Computed values

| crystal | symmetry | case | theory | result |
|---|---|---|---|---|
| intermetallic PtPdFe2 | P4mm, No. 99 | - | DFT (PBE) | density of states within about 0.2 eV of the Fermi level 0.763 states/eV per atom; mean Fermi velocity 3.613 10⁵ m/s; spin polarisation near the Fermi level -50.56 %; largest spin moment on one atom 2.895 μB; Drude plasma energy (mean over directions) 5.864 eV; Drude plasma energy (in the basal plane) 6.399 eV |
| MoReS4 (molybdenum rhenium sulfide) | P-6m2, No. 187 | P = 1.5 GPa | r²SCAN+rVV10 | density of states within about 0.2 eV of the Fermi level 0.511 states/eV per atom |